Calculations on the (110) surface of L21 UNi2In (slab thickness = 4.5 Å) with LDA+SOC (remark: doubtful: it includes the strain energy of another functional's geometry) yield a specific surface energy of 1.6 J/m^2. Calculations on infinite-layer SrCuO2 with r2SCAN+SOC yield an electronic density of states near the Fermi level (within about 0.4 eV) of 0.180 states/eV per atom. Calculations on the (11-20) surface of hexagonal VNiGa in P63/mmc (slab thickness = 8.2 Å) with r²SCAN yield an electronic density of states near the Fermi level (within about 0.2 eV) of 0.746 states/eV per atom. Calculations on the (100) surface of tetragonal MoCoNi2Si5 in I-4m2 (slab thickness = 3.8 Å) with r²SCAN yield a work function of 4.5 eV. Calculations on Y substituting for La (site 1 of 3) in La5Ru2Ga in Fmmm (1 in 20) with MS-B86bl yield an electronic density of states near the Fermi level (within about 0.4 eV) of 0.869 states/eV per atom. Calculations on Ni substituting for Fe (site 1 of 3) in W2Fe3Al2 in R3m (1 in 12) with LDA (remark: doubtful) yield a total spin moment ms of the cell of 0.443 Bohr magnetons and a largest atomic spin magnetic moment of 0.065 Bohr magnetons. With PET-OMat-S (machine-learned potential), we obtain for a neutral Si vacancy (site 3 of 3) in Mn3Fe8Si5 in Pm-3m (32-atom cell, from the pure elements) an E_form of 3.1 eV. Calculations on orthorhombic RbLiBr2 in Immm with PET-OMAD-S (machine-learned potential) (remark: without LO-TO splitting) yield an ω_max(Γ) of 369 cm-1. Calculations on stannite-type Cu2CoSnSe4 with HSE06 yield a calculated largest Eg near the Fermi energy of 1.187 eV, a calculated energy gap between occupied and unoccupied states of 1.187 eV and a largest atomic spin magnetic moment of 2.579 Bohr magnetons. Calculations on the (001) surface of monoclinic Y4CoAg in C2/c (slab thickness = 11.6 Å) with PBEsol yield a calculated band gap of 0.0 eV. Calculations on orthorhombic InGaS3 in Cmc21 with PBEsol+D3(BJ) yield a directionally averaged hole effective mass (harmonic mean) of 0.775 m_0. Calculations on the (010) surface of monoclinic Cr4Fe in C2/m (slab thickness = 8.0 Å) with PBEsol yield a net magnetic moment μ of 0.4 μB per atom. With vdW-DF, we obtain for the (10-10) surface of trigonal TiNi2Si6 in P-3m1 (slab thickness = 12.8 Å) an electronic density of states near the Fermi level (within about 0.2 eV) of 0.372 states/eV per atom. Calculations on the (010) surface of KAuCl2 in C2/m (14.8 Å film) with PBEsol yield an electron affinity χ of 2.5 eV. With HSE06, we obtain for Al substituting for Sn in NiSn4 in P4/nbm (3.12% Al) (remark: doubtful) an electronic density of states near the Fermi level (within about 0.4 eV) of 0.357 states/eV per atom. Calculations on rhombohedral Y2GaTe in R-3m with PET-OMAD-S (machine-learned potential) yield an elastic stiffness c44 of 55.92 GPa, a Voigt-Reuss-Hill Poisson ratio ν_VRH of 0.296, a longitudinal wave velocity of the polycrystalline aggregate of 4.151 km s⁻¹, a transverse elastic wave velocity in the polycrystal of 2.234 km s⁻¹ and a θD from the mean sound velocity of 249.3 K. With HSE03, we obtain for orthorhombic Mn2Fe4CoNi4Pd in Pmm2 a calculated band gap of 0.0 eV. Calculations on VIrRhCo in P2/m with r²SCAN yield a unit-cell parameter a of 3.602 angstrom, a cell parameter along the b axis of 3.738 angstrom, a cell length c of 3.761 angstrom, a D_calc of 13.28 g/cm3, a mean NN distance of 2.595 angstrom and an avg. distance from V to its 12 NNs of 2.617 angstrom. With AM05, we obtain for Ni_{Zn} (8-fold site) in orthorhombic Ca2Zn3Ga4Sn in C222 (substituted fraction x = 1/9) an electronic density of states near the Fermi level (within about 0.4 eV) of 0.286 states/eV per atom. Calculations on the (11-20) surface of trigonal NaCuBrI in P3m1 (slab thickness = 6.5 Å) with BEEF-vdW yield an electron affinity χ of 3.1 eV. Calculations on V_{Pb}⁰ (next to 1 Se and 5 Te) in triclinic Pb5CdSe3Te3 in P1 (24-atom supercell) with HSE06 yield a calculated largest Eg near the Fermi energy of 1.149 eV and a calculated energy gap between occupied and unoccupied states of 0.000 eV. With AM05, we obtain for KCuSe in P63/mmc a calculated largest Eg near the Fermi energy of 0.247 eV and a calculated energy gap between occupied and unoccupied states of 0.247 eV. With PBEsol, we obtain for O_{i}⁰ in orthorhombic SrScPO in Pmc21 (32-atom cell, chemical potentials of the pure elements) an E_form of -2.7 eV. With PET-MAD-S 1.6 (machine-learned potential), we obtain for V_{Al}⁰ in cubic RuCu3Al8 in Pm-3m (24-atom cell, chemical potentials of the pure elements) an E_form of 2.3 eV.